First-principles data

At the TASK on r2SCAN geometries level, Si:N (Fd-3m, [N] = 9.2×10²⁰ cm⁻³, 1.85% of Si sites) (neutral dopants in a periodic supercell, lattice constants fixed at the undoped r2SCAN values, 3m site symmetry, without SOC) (remark: not checked against measurements; another form is close in energy, and other methods may prefer it) shows a shift on doping of the lowest level into which the valence band edge splits (minority spin) of -0.057 eV, a spectral weight of the lowest level into which the valence band edge splits (minority spin) of 61 %, a shift on doping of the second-lowest level into which the valence band edge splits (minority spin) of 0.002 eV and a spectral weight of the second-lowest level into which the valence band edge splits (minority spin) of 27 %.
At the LAK on r2SCAN geometries level, F-43m 3C-SiC with 1.56% Ga occupancy of the Si site (7.6×10²⁰ cm⁻³) (periodically repeated neutral dopants, lattice constants fixed at the undoped r2SCAN values, no SOC) (remark: not checked against measurements) shows a shift on doping of the lowest level into which the valence band edge splits of -0.289 eV, a spectral weight of the lowest level into which the valence band edge splits of 20 %, a shift on doping of the second-lowest level into which the valence band edge splits of 0.118 eV and a spectral weight of the second-lowest level into which the valence band edge splits of 79 %.
At the HSE06 on r2SCAN geometries level, InGaZnO4 (R3m) with Sn on 25% of the Zn sites (3.1×10²¹ cm⁻³) (crystal with Ga and Zn in separate layers, periodic array of neutral dopants, at the undoped r2SCAN lattice, no spin-orbit coupling) (remark: not checked against measurements; the valence band edge is ill-defined) shows a shift on doping of the lowest level into which the valence band edge splits of -0.505 eV, a spectral weight of the lowest level into which the valence band edge splits of 32 %, a shift on doping of the second-lowest level into which the valence band edge splits of -0.312 eV and a spectral weight of the second-lowest level into which the valence band edge splits of 46 %.
At the TASK on r2SCAN geometries level, β-Ga2O3 (C2/m) with Tl on 8.33% of the Ga sites (3.2×10²¹ cm⁻³) (periodic array of neutral dopants, site beside 6 O, at the undoped r2SCAN lattice, site symmetry m, no spin-orbit coupling) (remark: not checked against measurements) shows a shift on doping of the lowest level into which the valence band edge splits of -0.281 eV, a spectral weight of the lowest level into which the valence band edge splits of 13 %, a shift on doping of the second-lowest level into which the valence band edge splits of 0.000 eV and a spectral weight of the second-lowest level into which the valence band edge splits of 74 %.